Computed values

Hg3Mg3Li2SiS9 [Cm] / r²SCAN+rVV10 / ΔEf -0.99 eV/atom
BiAlHf2Ti4O16 [P2/c] / r²SCAN+rVV10 / ΔEf -3.13 eV/atom
Mo13C10 [Immm] / DFT (r2SCAN) / ΔEf -0.02 eV/atom
Ta2Ti3Cu2O13 [C2/c] / r²SCAN+U / ΔEf -2.75 eV/atom
AlLaO3 [I4/mcm] / DFT (r2SCAN) / ΔEf -3.62 eV/atom [experimental value: La2Al2O6 (R-3c): formation enthalpy = -3588 kJ/mol (298 K)]
ZnBa2TeF4 [Pm] / DFT (r2SCAN) / ΔEf -3.23 eV/atom
CaO2 [Pnnm] / r²SCAN+rVV10 / ΔEf -2.15 eV/atom [experimental value: CaO2 (CaC2 type, I4/mmm): formation enthalpy = -157.5 kcal/mol (298 K)]
HgMg23N16 [P1] / r²SCANh / ΔEf -0.83 eV/atom
Zr8O7NS8 [P-4m2] / DFT (r2SCAN) / ΔEf -2.58 eV/atom
CeSi2 [I41/amd] / DFT (r2SCAN) / ΔEf -0.68 eV/atom [experimental value: formation enthalpy = -50 kcal/mol, or -0.723 eV/atom (298 K)]
CuBiBa2O6 [Fm-3m] / r²SCAN+U / ΔEf -1.82 eV/atom
Y2KPS2 [P-3m1] / r²SCANh / ΔEf -2.11 eV/atom
Sr2MnO3 [Pnma] / r²SCAN+U / ΔEf -2.63 eV/atom
Hf2W3Re [R-3m] / DFT (r2SCAN) / ΔEf -0.26 eV/atom
Ti5PtO12 [P-421m] / r²SCAN+U / ΔEf -2.86 eV/atom
Zn5In4Ga4S17 [I-4] / r²SCAN+rVV10 / ΔEf -0.83 eV/atom
ReTiN3 [Cmcm] / DFT (r2SCAN) / ΔEf -0.71 eV/atom
In3Ir2OsLa3 [P-62m] / DFT (r2SCAN) / ΔEf -0.58 eV/atom
TaHfC [P3m1] / DFT (r2SCAN) / ΔEf -0.68 eV/atom
Ba2HfZrN4 [Pmma] / DFT (r2SCAN) / ΔEf -1.55 eV/atom
Be7Cu16SrGe8Te32 [P-4] / HSEsol / ΔEf -0.28 eV/atom
VTi3C3N [R3m] / DFT (r2SCAN) / ΔEf -1.14 eV/atom
CoFe4As2Se2 [Cm] / DFT (r2SCAN) / ΔEf -0.15 eV/atom
Os2Re3Ta4Lu [R-3m] / DFT (r2SCAN) / ΔEf -0.42 eV/atom